First-principles data

1. Hf2Zr2Al3 (P6/mmm): PET-OMat-S (machine-learned potential) Voigt–Reuss–Hill shear modulus 68.90 GPa, VRH Young's modulus 169.1 GPa, elastic tensor component C11 202.1 GPa, elastic tensor component C12 59.50 GPa, elastic tensor component C13 55.03 GPa, elastic tensor component C33 187.3 GPa
2. HfIn2Zn (No. 119): HISS (remark: without LO-TO splitting) highest Γ-point phonon frequency 179 cm-1
3. Al3BiSb2O6 (No. 12): GGA-PBEsol volume per atom 13.1 Å³/atom
4. Mg3VRh4 (No. 123): r²SCAN+rVV10 density of states N(E) averaged over approximately E_F ± 0.2 eV 0.294 states/eV per atom
5. ordered Mo0.5W0.5O2 (No. 123): optB88-vdW (remark: doubtful: a missing or small moment may come from starting with too little spin, or none) maximum atom-resolved spin moment 0.000 μ_B
6. CuSnAsSe (No. 160): SevenNet-l3i5 (machine-learned potential) formation enthalpy -0.18 eV/atom
7. InAl2PAs2 (No. 119): GFN1-xTB (tight binding) bulk modulus B 65 GPa
8. Y4MgAg (P4/mmm): GGA-PBEsol ρλ perpendicular to the c-axis 11.58 10⁻¹⁶ Ω m², ρλ product along [001] 23.91 10⁻¹⁶ Ω m², ν_H 0.328, v_L (polycrystal) 3.806 km/s, aggregate shear-wave velocity V_S 1.926 km/s, Debye temperature Θ_D from the average sound velocity 214.3 K
9. TaZrSi4 (Cm): HISS density of states N(E) averaged over approximately E_F ± 0.2 eV 0.358 states/eV per atom
10. NbMnPt2 (No. 139): r2SCAN meta-GGA (remark: not the ground state) net magnetic moment μ 0.78 Bohr magnetons per atom
11. YbNi4Cd (No. 216), under biaxial strain of -3% in the (111) plane, other dimensions fixed: r2SCAN meta-GGA density of states N(E) averaged over approximately E_F ± 0.2 eV 2.439 states/eV per atom, strain energy E_s 28.63 meV atom⁻¹, mean biaxial stress (tension positive) -12.04 GPa
12. ordered WS1.5Te0.5 (No. 6): r²SCAN+D3(BJ) formation enthalpy -0.74 eV/atom
13. MgPb3SeTe3 (R3m): GGA-PBEsol (remark: without LO-TO splitting) highest Γ-point phonon frequency 274 cm-1
14. Ba2LaTaO6 (C2/m), at 5 GPa: PET-MAD-S 1.6 (machine-learned potential) (remark: without LO-TO splitting) highest Γ-point phonon frequency 797 cm-1
15. Ga5N2PSbAs (No. 8): HSE06 hybrid DFT formation enthalpy -0.14 eV/atom
16. Al6P3SbAs2 (Cm): GGA-PBEsol reciprocal of the direction-averaged inverse hole effective mass 0.328 m_0, Voigt–Reuss–Hill shear modulus 38.44 GPa, VRH Young's modulus 98.39 GPa, ν_H 0.280, Vickers hardness predicted by an empirical model 5.804 GPa